{"compound": "cassiterite (stannic oxide)", "system": "(Zn(Sn) + Zn(Sn)) complex, charge -3, spin 1/2, about Cs symmetry, nucleus: Sn with 6 O at 2.02 to 2.09 Å, 4.84 Å from the atom with the most spin, mean of 2 alike", "method": "DD-PBE0 on HSE06 geometries", "remark": "the isotropic part lacks core polarization", "isotropic ¹¹⁹Sn hyperfine coupling a [MHz]": 7.24, "axial ¹¹⁹Sn hyperfine coupling b (A∥ = a + 2b) [MHz]": -0.76}